Computed values

* Hf3ZrC4 [Cmmm]: DFT (PBEsol) longest distance from Hf to its first shell of neighbours 2.311 Å
* HfTiO4 [Pc], -1.6% biaxial strain in the (001) plane: DFT (PBEsol) longest distance from Hf to its first shell of neighbours 2.256 Å, strain normal to the (001) plane 1.555 %
* NiHfGe2 [Pmn21], -1.2% [001] uniaxial strain: DFT (PBEsol) longest distance from Hf to its first shell of neighbours 3.150 Å, mean transverse strain 0.251 %
* VTi3HfN5 [Cm], biaxially strained by +2% in the (100) plane: r2SCAN meta-GGA longest distance from Hf to its first shell of neighbours 2.223 Å, strain normal to the (100) plane -1.290 %
* monoclinic HfO2 [P21/c], biaxially strained by -1.5% in the (001) plane: DFT (PBE) longest distance from Hf to its first shell of neighbours 2.277 Å, strain normal to the (001) plane 1.423 %
* ZrHfO4 [Cmmm], biaxially strained by +0.5% in the (001) plane: DFT (PBE) longest distance from Hf to its first shell of neighbours 2.106 Å, strain normal to the (001) plane -0.307 %
* SnZr3Hf4 [Pmm2], -1% [010] uniaxial strain: DFT (PBEsol) longest distance from Hf to its first shell of neighbours 3.205 Å, mean transverse strain 0.303 %
* HfNbTi2Si4 [Pmmm], +0.8% biaxial strain in the (100) plane: DFT (PBEsol) longest distance from Hf to its first shell of neighbours 2.935 Å, strain normal to the (100) plane -0.758 %